First-principles data

DFT (r2SCAN) predicts that MgFeP (#129) has an average on-site plus induced spin moment μ_s per Fe of 2.93 μB.

DFT (r2SCAN) gives PtIn6Ge2 (#189) an intensity reflection coefficient at 450 nm of 75 %, an intensity reflection coefficient at 550 nm of 75 %, an intensity reflection coefficient at 633 nm of 75 % and an intensity reflection coefficient at 650 nm of 75 %.

r2SCAN+U gives ZnNiF4 (#15) a Ni NQCC (absolute value) of 2.71 MHz and a highest Ni NQR frequency of 1.49 MHz.

DFT (r2SCAN) predicts that Ca2Zn2In (#71) has a number of electrons in occupied 3d states per Zn atom of 10, an occupied Zn 3d band center relative to the Fermi level of -7.48 eV, a number of electrons in occupied 5s states per In atom of 1.6, an occupied In 5s band center relative to the Fermi level of -5.73 eV, a number of electrons in occupied 5p states per In atom of 3.7 and an occupied In 5p band center relative to the Fermi level of -2.01 eV.

r2SCAN+U gives Mg30ZnFeO32 (#123) an energy above hull (E_hull) of 5 meV/atom and a D_calc of 3.78 g/cm³.

DFT (r2SCAN) predicts that Sc4GaSbO (#63) has a DOS at E_F of 0.57 per eV per atom.

DFT (r2SCAN) gives NiIn3 (#63) an absorption cross section per unit volume of a small sphere in water from 400 to 700 nm of 9.3 μm²/μm³ and an absorption cross section per unit volume of a small sphere in water from 700 to 1350 nm of 2.9 μm²/μm³.

DFT (r2SCAN) predicts that UNi5 (F-43m) has a first-neighbor distance r(Ni–Ni) of 2.35 Å and a distance between the nearest uranium and nickel atoms of 2.78 Å.

DFT (r2SCAN) gives Mo5MnRh6 (#65) a first-neighbor distance r(Mo–Mo) of 2.68 Å, a distance between the nearest molybdenum and rhodium atoms of 2.70 Å and a distance between the nearest manganese and rhodium atoms of 2.72 Å.

DFT (r2SCAN) predicts that Hf2TiIn (#139) has an imaginary part of the interband dielectric function at 0.5 eV of 70, an imaginary part of the interband dielectric function at 0.75 eV of 42, an imaginary part of the interband dielectric function at 1 eV of 35, an imaginary part of the interband dielectric function at 1.25 eV of 29, an imaginary part of the interband dielectric function at 1.5 eV of 27 and an imaginary part of the interband dielectric function at 2 eV of 23.

DFT (r2SCAN) predicts that Ti3Nb2MoB4 (#38) has a main component V_zz of the EFG tensor at Nb of 7.59 ×10²¹ V/m², an asymmetry parameter of the electric field gradient at Nb of 0.13, a Nb NQCC (absolute value) of 58.7 MHz, a highest Nb NQR frequency of 9.77 MHz, a main component V_zz of the EFG tensor at Mo of 3.20 ×10²¹ V/m² and an asymmetry parameter of the electric field gradient at Mo of 0.85.

DFT (r2SCAN) gives CaYCuSi3 (#69) a calculated bandgap energy of 0.00 eV.